Calculations on interstitial O at the (211) twin boundary in θ-CuAl2 (1.36 solute atoms per nm²) with PBEsol (remark: not checked against measurements; may include another fault beside the boundary) yield a minimum E_seg with respect to an equivalent bulk CuAl2 site (negative if bound) of -0.41 eV.